First-principles data

amorphous SiO₂ film on amorphous InGaZnO₄, In atom (bonded to 4 O at 1.95 to 2.20 Å; 3.1 Å from the defect's centre; 0.7 Å into the amorphous SiO2 from the interface) at an O vacancy with added H (charge +3; 1.2 Å into the amorphous InGaZnO4 from the interface) in a stack
functional: HSE06 ΔSCF
remark: atoms' shifts narrowly missed their lab check; one small model of the interface; includes a wider rearrangement of the stack; atoms move off their sites; the passivant doesn't stay bonded at the defect
In 3d core-level shift relative to the same atom in the defect-free structure: 1.60 eV

a Ga dangling bond (backed by three N) with added Cl near the interface of Al2O3 on Al0.25Ga0.75N(0001), 0.8 Å into the Al0.25Ga0.75N from interface 1, the Ga face, (0001), of Al0.25Ga0.75N against Al2O3
functional: r2SCAN
remark: one site in one model; shallow levels aren't counted; a lower structure may be missing
thermodynamically stable charge state for all Fermi levels in the Al₀.₂₅Ga₀.₇₅N gap: 0.00 e

combined attack of HF and H₃O⁺ on a SiF₃-OSi(OH)₃ cluster representing SiO₂ with Si–O bond rupture in aqueous medium, 3 additional explicit water molecules, 1 M preassociated etchant, associative pathway
functional: PBE0-D3(BJ)/SMD//B3LYP-D4
remark: this method missed its lab check
activation free energy at 25 °C (largest rise from the reactants or any earlier minimum): 47.1 kJ mol⁻¹
decadic logarithm of the Eyring–Polanyi rate per bond in s⁻¹ at 25 °C with the pre-formed etchant complex at 1 mol dm⁻³: 4.5

bare Mo(110), ordered monolayer of the alkyne C20H38 (R-C≡CH → RCC* + ½ H2, R = octadecyl)
functional: optB88-vdW on rev-vdW-DF2 geometries
remark: not checked against measurements; a small difference, which magnifies errors
reaction energy per additional molecule as coverage goes from 3.58 to 4.09 nm⁻² (negative if favourable): -4.7 eV
reaction energy per additional molecule as coverage goes from 4.09 to 4.77 nm⁻² (negative if favourable): -5.5 eV

the aqueous cleavage of the P-O bond of PO(OH)2-OPO(OH)2 (a cluster model of phosphosilicate glass) by OH⁻, 3 further explicit waters, etchant at 1 mol/L, an alternative to the lowest path found, direct path with no adduct
functional: ωB97M-V/C-PCM//B3LYP-D4
remark: this method missed its lab check
activation free energy at 25 °C (largest rise from the reactants or any earlier minimum): 117.0 kJ mol⁻¹

amorphous In-Ga-Zn oxide (In:Ga:Zn = 3:1:2), In atom (bonded to 4 O and 1 H; to 4 O without the defect; 1.98 Å from the defect) at interstitial H (charge -1; as H on metal; nearest metals Zn at 1.7 Å, In at 2.0 Å, Ga at 2.9 Å, Zn at 2.9 Å and Zn at 3.2 Å)
functional: HSE06 on r2SCAN geometries
remark: such values missed their lab check, which had only other elements; a learned potential made the glass; usually not the lowest form at this charge
¹¹⁵In NMR quadrupolar coupling parameter C_Q: -215 MHz

zincblende BN, Si_N, charge state -1, free-carrier scattering neglected
functional: r2SCAN + T-matrix and Boltzmann transport
remark: this method missed its lab check on dopants that give free carriers; the defect's scattering is probably a little low
300 K lattice thermal conductivity at a defect density of 1E17 cm-3: 813 W/m-K
lattice thermal conductivity κL (300 K, 1e18 defects/cm³): 802 W/m-K
300 K lattice thermal conductivity at a defect density of 1E19 cm-3: 723 W/m-K
κL at 300 K with 1 × 10²⁰ defects/cm³: 480 W/m-K
phonon thermal conductivity at 300 K and a defect density of 1 × 10²¹ cm⁻³: 228 W/m-K

(2×1)-reconstructed Si(100) carrying one Cl on every dimer atom, etch step H(g) → H (on its neighbour Si), with the surface's Si-Si parted (the first reaction of H• near the Si-Si back bond of (*Si)2(*SiCl)SiCl), cell area 1.18 nm²
functional: HSE06-D3(BJ)//r2SCAN+rVV10 with a ωB97M-V cluster correction
remark: r2SCAN+rVV10 missed its lab check on barriers; a lower path may exist; another bond may react more easily; semilocal DFT tends to lower or remove radicals' barriers; the saddle may be that of another motion
energy barrier from the adsorbed state: 0.07 eV
ΔETS (relative to the separated reactants): 0.06 eV
reverse activation barrier, Ea,rev: 0.97 eV
Ea,overall (largest rise from any state to a later one): 0.07 eV

oxygen interstitial (O_i) in a-In-Ga-Zn-O with In:Ga:Zn = 4:2:3, charge -2, as an oxide ion, with O bonded to Zn at 2.05 Å, Zn at 2.08 Å, In at 2.19 Å, In at 2.34 Å
functional: r2SCAN
remark: a learned potential made the glass
ω_max of the defect (harmonic, host fixed): 480 cm⁻¹
Bader charge on that O atom: -1.29 e

NHN adsorbed on Ru(10-11)
functional: optB88-vdW//rev-vdW-DF2
remark: the same calculation in rev-vdW-DF2 missed its lab check
reaction energy of formation from gaseous NH₃ and gaseous H₂: 0.38 eV

an O vacancy in amorphous In-Ga-Zn oxide (In:Ga:Zn = 2:3:1), 174-atom sample no. 3
functional: HSE06 (relaxed in HSE06) + transition-state theory with r2SCAN prefactors
remark: a learned potential made the glass; not checked against measurements
lg(D / cm² s⁻¹) at 100 °C, Fermi level at EC, with trapping at charge 0: -20.6
lg(D / cm² s⁻¹) at 200 °C, Fermi level at EC, with trapping at charge 0: -16.8
lg(D / cm² s⁻¹) at 300 °C, Fermi level at EC, with trapping at charge 0: -14.4
lg(D / cm² s⁻¹) at 400 °C, Fermi level at EC, with trapping at charge 0: -12.8

gaseous SeH(NH2)⁻, doublet, in loosely held pieces, anion of: amidohydridoselenium
functional: ωB97X-D3(BJ)
vibrational zero-point energy: 0.723 eV
lowest harmonic wavenumber ν̃_min: 71 cm⁻¹
highest harmonic vibrational frequency: 3438 cm⁻¹

RuAl(110) surface carrying 1.0 Cl atoms per nm² on its terrace, etch step *AlCl + *Cl → AlCl2(g) (the Al is an adatom, and takes Cl from the terrace), cell area 1.00 nm²
functional: r2SCAN+rVV10
remark: r2SCAN+rVV10's magnetism here may be an artefact
aluminum-chlorine distance in the transition-state geometry, for the bond that forms: 2.42 Å
interatomic Al-Cl distance in the activated complex (bond cleaved by the reaction): 2.66 Å
Ru-Cl distance at the transition state, a bond that the reaction breaks, shorter of two: 2.73 Å
Ru-Cl interatomic distance at the saddle point, longer of two bonds the reaction breaks: 3.15 Å
lower bound on the barrier's imaginary frequency along the reaction coordinate at the transition state: 43 cm⁻¹

c-In₂O₃, Hf_In–Oᵢ, charge +1, C1 symmetry, local vibrational mode: the highest of 2, mainly a stretch of O-O
functional: PBEsol at r2SCAN's lattice
remark: its lab check passed, but had no case like this
harmonic frequency: 907 cm⁻¹

gas-phase dissociative electron attachment e⁻ + Si(nPr) → Si⁻ + nPr
functional: PBE0-D3(BJ)//ωB97X-D3(BJ)
remark: not checked against measurements
minimum energy thermochemically required for the reaction at 0 K: 1.36 eV

the reaction Al(N(CH3)2)2* + TiI4* → Al(N(CH3)2)2I* + TiI3* on Al-terminated Al3Ti(110)
functional: rev-vdW-DF2
remark: this method missed its lab check; the saddle is only one stage's, and another may be higher; DFT didn't follow the whole path
activation energy Ea (reference: reactants adsorbed separately): 0.18 eV

beta-Ga2O3 in C2/m, Ce on Ga's site, on the 4i site with 6 O neighbours at a mean 2.00 Å
functional: HSE06
remark: a further charge may be stable; not checked against measurements
maximum stable charge state, q_max: 1 e
lowest stable net charge: 0.00 e

the gas-phase dissociative ionization e⁻ + WCl2Br2 → WClBr2 + Cl⁺ + 2 e⁻
functional: B2GP-PLYP-D3(BJ)//ωB97X-D3(BJ)
remark: not checked against measurements
minimum energy thermochemically required for the reaction at 0 K: 16.86 eV

bare CoSi2(111), ending in a Si-Co-Si trilayer, C atom (bonded to 3 H and Si; one of 3 alike) of intact adsorbed SiMe3(OH), coverage 0.91 per nm²
functional: r2SCAN ΔSCF on r2SCAN+rVV10 geometries
remark: its lab check passed, but had no case like this; the hole is probably overscreened in this small cell
binding energy Eb of the carbon 1s level with respect to the Fermi energy after calibration to one experimental line: 284.57 eV

pristine Cu(111) compared to a-SiO₂ with a surface OH density of 4.1 per nm², initial uptake of dichlorobis(cyclopentadienyl)hafnium after the inhibitor bis(dimethylamino)dimethylsilane (100 Pa; a full layer wherever it stays), precursor gas at 10 Pa
functional: transition-state theory on rev-vdW-DF2//r2SCAN+rVV10 (no better than guessing on published processes)
remark: this method missed its lab check on sticking probabilities; first steps on ideal surfaces, not a film's selectivity; one patch of a glass that a learned potential made; the limits are for a further step that takes 1 s or no time; the reference surface relaxed to a lower form; the slab has a lower form; this approach missed its lab check on selectivity; uptake on Cu(111) may be too high; uptake on SiO2 may be too high
minimum log10 ratio of the uptake rate on Cu(111) to that on SiO₂ at 150 °C: 9.9
minimum log10 ratio of the uptake rate on Cu(111) to that on SiO₂ at 250 °C: 6.9
upper limit of the log10 uptake-rate ratio Cu(111)/SiO₂ at 150 °C: 16.8
upper limit of the log10 uptake-rate ratio Cu(111)/SiO₂ at 250 °C: 13.9

NH₃ on the Ni/Si-terminated (111) surface of NiSi
functional: rev-vdW-DF2
remark: this method missed its lab check on binding energies
Gibbs adsorption energy within the harmonic approximation at 200 °C and 10 Pa: -0.01 eV
Gibbs adsorption energy within the harmonic approximation at 300 °C and 10 Pa: 0.21 eV
Gibbs adsorption energy within the harmonic approximation at 400 °C and 10 Pa: 0.43 eV

amorphous SiO₂ with 4.1×10¹⁴ OH/cm², H2 adsorbed on a full inhibitor layer of (dimethylamino)trimethylsilane (bound by SiMe3(NMe2) + H* → SiC3H9* + C2H7N; 2.8 per nm²), supercell area of 1.45 nm²
functional: transition-state theory on r2SCAN+rVV10
remark: this method missed its lab check on layers' densities and losses; one patch of a glass that a learned potential made; the slab has a lower form
log10 of the pre-exponential for desorption of the adsorbed molecule without reaction, in s⁻¹, at 250 °C: 11.2
decadic logarithm of the molecular desorption rate constant in s⁻¹ at 150 °C: 11.9
decadic logarithm of the molecular desorption rate constant in s⁻¹ at 250 °C: 11.8
decadic logarithm of the molecular desorption rate constant in s⁻¹ at 350 °C: 11.7
decadic logarithm of the molecular desorption rate constant in s⁻¹ at 450 °C: 11.6

O-vacancy defect in an a-In-Ga-O film composition of In:Ga = 1:1 (atomic)
functional: r2SCAN
remark: a learned potential made the glass; not checked against measurements
standard deviation over sites of the lowest single-hop vacancy migration barrier, charge +2: 0.28 eV

gas-phase DEA reaction FeBr₂(CO) + e⁻ → FeBr(CO) + Br⁻
functional: PBE0-D3(BJ)//ωB97X-D3(BJ)
remark: not checked against measurements
minimum energy thermochemically required for the reaction at 0 K: -0.34 eV

a-InZnO (In:Zn = 1:2), In atom (neighbours O at 2.04, 2.11, 2.16 and 2.29 Å; nearest metal Zn at 2.83 Å; 2.13 Å from the defect) with the most spin in its sphere at an O vacancy (charge +1; the missing O was bonded to 4 In; nearest metals In at 1.9 Å, In at 2.1 Å, In at 2.5 Å, Zn at 2.9 Å and In at 2.9 Å)
functional: LAK on r2SCAN geometries
remark: a learned potential made the glass; it may ionize in a larger cell; this form is never the stable one in HSE06
s-channel spin population in the atom's projector augmented-wave sphere: 0.066 electrons
p spin population ρp inside the atom's PAW sphere: 0.057 electrons
atomic d spin population ρd within the PAW radius: 0.007 electrons

a 4-atom Bi cluster on bare α-Al2O3(0001), unreacted with the surface
functional: PBEsol
remark: the same calculation in r2SCAN+rVV10 missed its lab check; the flat form isn't level
energy of the heaped or upright form less the flat-lying form: -0.67 eV

cleavage of the Al(SiCl₃)Cl–Cl bond in gas-phase Al(SiCl₃)Cl₂
functional: B2GP-PLYP-D3(BJ)//ωB97X-D3(BJ)
remark: not checked against measurements
BDE at 0 K: 4.87 eV

gas-phase reaction ZnMe(O2CH) → ZnMe + O2CH
functional: a collision-limit estimate on PBE0-D3(BJ)
remark: not checked against measurements
upper-limit estimate of log10(k∞ / s⁻¹) at T = 200 °C: -28.3
upper-limit estimate of log10(k∞ / s⁻¹) at T = 300 °C: -20.1
upper-limit estimate of log10(k∞ / s⁻¹) at T = 400 °C: -14.4

cubic GaAs, Hᵢ–Hᵢ, ground-state structure at each charge state q
functional: HSE06
relaxation volume of the defect with charge 0: 5.8 Å^3
(dE_f/dε_∥)_min over orientations, (001) biaxial strain, tension positive, q = 0: -37 meV/%
maximum dE_f/dε over defect orientations for biaxial tensile strain in the (001) plane, charge state 0: -26 meV/%
strain derivative of the defect formation energy for uniaxial stress along [110] (tensile strain positive), charge state 0, minimum over defect orientations: -18 meV/%
rate of change of the formation energy with uniaxial-stress tensile strain along [110], q = 0, highest value over orientations: -13 meV/%

CuCl₂ bulk in C2/m, etch reaction CuCl2(s) + 2 C2H6(g) → Cu(C2H5)2(g) + 2 HCl(g)
functional: r2SCAN+rVV10
ΔE_rxn per atom removed (overall reaction): 5.07 eV

bare C54-TiSi2(001), reaction aniline → C6H6N* + H* (by C-H scission), 1.57 nm² cell
functional: r2SCAN+rVV10
remark: the slab has a lower form
C–H separation at the saddle point for the bond that breaks: 1.54 Å
lower bound for the imaginary normal-mode frequency of the first-order saddle point: 1243 cm⁻¹

β-Si₃N₄(0001) terminated with 6.0 NH₂/nm² and 6.0 NH/nm², etch step (*N)2(*NH)Si(NH2) + HI(g) → (*N)2(*NH)SiI + NH3(g) (HI replacing NH2), cell area 1.50 nm²
functional: r2SCAN+rVV10
d_Si-I (new bond, product): 2.55 Å